When SrNiRuGe2 in I-4m2 (-1.6% biaxial strain in the (100) plane) is calculated with r²SCAN-L, the density of electronic states g(E) within roughly 0.2 eV on either side of the Fermi level is 0.366 states/eV per atom, the energy difference ΔE with respect to the unstrained lattice is 5.374 meV per atom and the average of the two in-plane principal stresses (tension taken as positive) is -2.179 GPa. When Pd5Li intermetallic in Cmmm (on the lattice of Pd5Cu) is calculated with DFT-r2SCAN, the density of electronic states g(E) within roughly 0.2 eV on either side of the Fermi level is 1.086 states/eV per atom.